[r²SCAN+U shifted to the HSE06 gap] Na2FeF5 (space group C2/c): E_onset (direct absorption, α = 1/μm) = 5.77 eV, computed blueshift of the absorption onset from the bandgap = 0.80 eV, E_onset (direct absorption, α = 10/μm) = 5.82 eV, linear absorption coefficient (direct transitions, 589 nm) = 0.00 per μm, ideal PCE at 0.5 μm absorber thickness (direct transitions only) = 0.0 %
[r²SCAN+rVV10] Br2Cs4FH (space group P2/m): hole eff. mass (b direction) = 4.8 m₀, hole eff. mass (10° from c) = 5.5 m₀, m_h at 10° to the (100) plane normal = 7.9 m₀
[DFT (r2SCAN)] La8Co2In (space group C2/m): ⟨μ_spin(Co)⟩ within atomic spheres = 0.45 Bohr magnetons
[DFT (r2SCAN)] Ba2PdRh (space group P21/m): heat of formation = -0.34 eV/atom
[r²SCAN shifted to the HSE06 gap] CdTeF6 (space group R-3): E_onset (direct absorption, α = 1/μm) = 5.02 eV, computed blueshift of the absorption onset from the bandgap = 0.47 eV, E_onset (direct absorption, α = 10/μm) = 5.05 eV, linear absorption coefficient (direct transitions, 589 nm) = 0.00 per μm, ideal PCE at 0.5 μm absorber thickness (direct transitions only) = 0.0 %
[DFT (r2SCAN)] Au2Cu5Rh (space group I4/mmm): total DOS at the Fermi energy calculated with SOC = 0.25 per eV per atom
[DFT (r2SCAN)] CuMgSn (space group P63mc): ε_2^inter(0.5 eV) = 29, ε_2^inter(0.75 eV) = 13, ε_2^inter(1 eV) = 18, ε_2^inter(1.25 eV) = 12, ε_2^inter(1.5 eV) = 12, ε_2^inter(2 eV) = 15
[r²SCAN+rVV10] K3InP2 (space group Ibam): electron mass parallel to the a-axis = 0.19 m₀, electron m* (∥ c) = 0.21 m₀, effective mass of electrons along the crystallographic b axis = 0.22 m₀
[DFT (r2SCAN)] MoPd2Pt3 (space group Cmmm): heat of formation = -0.20 eV/atom
[DFT (r2SCAN)] Ca3P6UZr2 (space group C2/m): computed E_gap = 0.00 eV
[r²SCAN+rVV10] Ba2HfS4 (space group P21/m): atomic volume = 29.7 Å³ per atom
[r²SCAN+rVV10] C3H10Mn2N2Se2 (space group Cmc21): elastic constant C11 = 65.1 GPa, elastic constant C12 = 22.4 GPa, elastic constant C13 = 21.6 GPa, elastic constant C22 = 35.0 GPa, elastic constant C23 = 9.8 GPa, elastic constant C33 = 42.4 GPa
[DFT (r2SCAN)] CaPtCuSi2 (space group I-4m2): bare Drude plasma energy = 5.46 eV, lowest principal unscreened plasma frequency = 5.32 eV, lowest plasmon frequency = 16.26 eV, plasmonic FOM (−Re ε/Im ε) at 633 nm = 0.59, solar absorptance α_s (opaque) = 39 %, VLT (10 nm film) = 46 %
[DFT (r2SCAN)] AcAsO3 (space group P21/m): electron DOS mass m_de = 2.1 m₀, N_C (300 K) = 7.7e+19 cm⁻³, ΔE to next CB = 0.84 eV, hole eff. mass = 1.3 m₀, hole density-of-states effective mass = 2.8 m₀, hole effective density of states (Nv) at 300 K = 1.2e+20 cm⁻³
[r²SCAN+rVV10] BaBiRhSb (space group Cmcm): Ba 5p electron count per atom (filled states) = 6.0, normalized first moment of the occupied Ba 5p projected density of states about E_F = -13.70 eV, Rh 4d electron count per atom (filled states) = 8.6, normalized first moment of the occupied Rh 4d projected density of states about E_F = -2.21 eV, Bi 6s electron count per atom (filled states) = 1.8, normalized first moment of the occupied Bi 6s projected density of states about E_F = -11.14 eV
[r²SCAN+rVV10] C6H4F3N (space group P212121): effective mass of electrons along the crystallographic b axis = 2.6 m₀, electron m* (∥ c) = 2.7 m₀, electron mass parallel to the a-axis = 3.3 m₀
[DFT (r2SCAN)] LaMgScZn (space group P4mm): net magnetic moment μ = 0.07 Bohr magnetons per atom
[r²SCAN+U shifted to the HSE06 gap] AuNiO4Rb2 (space group Cm): static refractive index n(0) = 1.86, electronic part of the relative permittivity (ε_el) = 3.47, index of refraction at 589 nm = 1.94, long-wavelength birefringence = 0.523, birefringence value (Δn) at λ = 589 nm = 0.635, E_onset (direct absorption, α = 1/μm) = 3.17 eV
[DFT (r2SCAN)] BaNiP (space group P21/c): main component V_zz of the EFG tensor at Ba = -4.51 ×10²¹ V/m², Ba quadrupolar asymmetry parameter η_Q = 0.69, magnitude of the Ba quadrupole coupling constant = 25.7 MHz, frequency of the uppermost Ba NQR line = 13.8 MHz, main component V_zz of the EFG tensor at Ni = -3.47 ×10²¹ V/m², Ni quadrupolar asymmetry parameter η_Q = 0.27
[r²SCAN+rVV10] C16H8O8Th (space group C2/c): electron band mass = 1.50 m₀
[r²SCAN shifted to the HSE06 gap] Rb3NaIr2O8 (space group C2/m): computed blueshift of the absorption onset from the bandgap = 0.03 eV, E_onset (direct absorption, α = 10/μm) = 2.22 eV, linear absorption coefficient (direct transitions, 589 nm) = 2.8 per μm, ideal PCE at 0.5 μm absorber thickness (direct transitions only) = 22.6 %
[DFT (r2SCAN)] B2CaRu2 (space group C2/c): calcium 3d density of states at the Fermi energy per eV per calcium atom = 0.14, ruthenium 4d density of states at the Fermi energy per eV per ruthenium atom = 0.76, boron 2p density of states at the Fermi energy per eV per boron atom = 0.12
[hybrid DFT (HSE06)] La4O12Zr3 (space group P1): computed E_gap = 5.47 eV
[DFT (r2SCAN)] Ru4SnZr3 (space group R-3m), 119Sn Mössbauer spectroscopy: tin isomer shift referenced to SnO2 or CaSnO3 = 1.33 mm/s, Mössbauer quadrupole splitting of tin = -0.14 mm/s, main component V_zz of the EFG tensor at Sn = 1.72 ×10²¹ V/m², Sn quadrupolar asymmetry parameter η_Q = 0.00
[DFT (r2SCAN)] CaIn2Ni (space group Cmcm): shear modulus G = 34.7 GPa, elastic modulus (E) = 88.2 GPa, Poisson's ratio = 0.27, mass per unit volume = 6.40 g cm⁻³, bulk modulus under hydrostatic loading = 62.3 GPa, universal anisotropy index A^U = 0.50
[DFT (r2SCAN)] Al2Ba3Si2 (space group Immm): ε_2^inter(3 eV) = 14, ε_2^inter(5 eV) = 6.0
[r²SCAN+rVV10] AsBa2CuP (space group Pmmn): bare Drude plasma energy = 2.31 eV, lowest principal unscreened plasma frequency = 0.98 eV, lowest plasmon frequency = 1.37 eV, extent of the optically clear region above the plasmon energy = 0.00 eV, solar absorptance α_s (opaque) = 66 %, VLT (10 nm film) = 51 %
[DFT (r2SCAN)] Ga2TaZn (space group I-4m2): position of the reflectivity dip = 540 nm, reflectivity at the bottom of the spectral dip = 42 %
[DFT (r2SCAN)] Ti2Ta3W2 (space group C2/m): plasma frequency = 4.81 eV, √⟨v_F²⟩ = 3.62 ×10⁵ m/s, ρλ = 8.26 ×10⁻¹⁶ Ω m², minimum plasma energy ħω_p = 3.64 eV, maximum plasma energy ħω_p = 5.86 eV, ρλ product along the best axis = 5.56 ×10⁻¹⁶ Ω m²
[r²SCAN+U] Cl5Na2Pu (space group Cmcm): μ_0M_s = 0.23 T
[r²SCAN+rVV10] BaSr2Ge3S9 (space group P-1): computed hydrostatic deformation potential of the lowest direct gap (dE/d ln V) = -1.47 eV, bulk modulus under hydrostatic loading = 26.6 GPa
[DFT (r2SCAN)] H5Li2NaRu (space group Immm): distance between the nearest ruthenium and hydrogen atoms = 1.71 Å, distance between the nearest lithium and hydrogen atoms = 1.98 Å, distance between the nearest sodium and hydrogen atoms = 2.52 Å